DFT (PBE) gives orthorhombic ZrTeO4 in Cmmm, #65 a calculated smallest direct gap of 1.733 eV.